Calculated properties

- the gas-phase dissociation NH2I → NH2 + I: ωB97M-V//ωB97X-D3(BJ) (remark: not checked against measurements) bond dissociation energy (BDE) at 0 K 1.76 eV
- the gas-phase dissociation Ge(CH2SiMe3)Cl3 → Ge(CH2SiMe3)Cl2 + Cl: B2GP-PLYP-D3(BJ)//ωB97X-D3(BJ) (remark: not checked against measurements) bond dissociation energy (BDE) at 0 K 3.97 eV
- the gas-phase dissociation SnH2Cl → SnHCl + H: PBE0-D3(BJ)//ωB97X-D3(BJ) (remark: not checked against measurements) bond dissociation energy (BDE) at 0 K 1.58 eV
- loss of NH3 from BCl(NH3) to give BCl in the gas phase: CCSD(T)//ωB97X-D3(BJ) (remark: not checked against measurements) bond dissociation energy (BDE) at 0 K 0.15 eV